{"compound": "Ag2SbTe3", "space_group": "Immm, No. 71", "method": "Meep, on r2SCAN+rVV10", "WGP extinction ratio at λ = 365 nm [dB]": 26.4, "WGP transmittance T at λ = 365 nm [%]": 71}